Simulation summary

## LaYGe [#8]
DFT (r2SCAN) results
closest Y–Ge contact distance: 2.93 Å
closest La–Ge contact distance: 3.10 Å

## TlNi(BO3)2 [#148]
r2SCAN+U results
closest B–O contact distance: 1.37 Å
closest Ni–O contact distance: 1.98 Å
closest Tl–O contact distance: 2.27 Å

## Ag6SeSCl2 [#1]
DFT (r2SCAN) results
closest Ag–S contact distance: 2.46 Å
closest Ag–Cl contact distance: 2.55 Å
closest Ag–Se contact distance: 2.58 Å

## Mg2ScPaS6 [R3]
DFT (r2SCAN) results
closest Mg–S contact distance: 2.54 Å
closest Sc–S contact distance: 2.57 Å
closest Pa–S contact distance: 2.64 Å

## Pd8InSb2 [C2/m]
DFT (r2SCAN) results
closest Pd–Sb contact distance: 2.62 Å
closest Pd–In contact distance: 2.77 Å

## Ba2CaPd4Sb3 [P-4m2]
r2SCAN+rVV10 results
closest Pd–Sb contact distance: 2.67 Å
closest Ca–Pd contact distance: 2.82 Å
closest Ba–Pd contact distance: 3.50 Å

## Pt6Cu5In [#10]
DFT (r2SCAN) results
closest Pt–Cu contact distance: 2.62 Å
closest Pt–In contact distance: 2.70 Å

## beryllium telluride [#136]
DFT (r2SCAN) results
closest Be–Te contact distance: 2.43 Å

## Ba3CrU2S9 [#164]
r2SCAN+rVV10 results
closest Cr–S contact distance: 2.38 Å
closest U–S contact distance: 2.55 Å
closest Ba–S contact distance: 3.53 Å

## Zr3Ir2CuZnGa2 [#38]
DFT (r2SCAN) results
closest Cu–Ga contact distance: 2.51 Å
closest Cu–Zn contact distance: 2.53 Å
closest Ir–Ga contact distance: 2.71 Å
closest Zr–Ir contact distance: 2.76 Å

## Hf9Ni11 [#87]
DFT (r2SCAN) results
closest Hf–Ni contact distance: 2.59 Å

## Ca2Si9B36C [#8]
DFT (r2SCAN) results
closest B–C contact distance: 1.64 Å
NN B–B separation: 1.69 Å
closest Si–C contact distance: 1.81 Å
closest Si–B contact distance: 1.97 Å
NN Si–Si separation: 2.35 Å
closest Ca–B contact distance: 2.76 Å

## Rb2BrF [#129]
r2SCAN+rVV10 results
closest Rb–F contact distance: 2.57 Å
closest Rb–Br contact distance: 3.46 Å

## PZT 50/50 [#146]
DFT (r2SCAN) results
closest Ti–O contact distance: 1.84 Å
closest Zr–O contact distance: 2.01 Å
closest Pb–O contact distance: 2.41 Å

## Sc5ZrIr6 [Immm]
DFT (r2SCAN) results
closest Zr–Ir contact distance: 2.78 Å
closest Sc–Ir contact distance: 2.79 Å

## ZrV14W [#65]
DFT (r2SCAN) results
NN V–V separation: 2.52 Å
closest V–W contact distance: 2.67 Å
closest Zr–V contact distance: 2.67 Å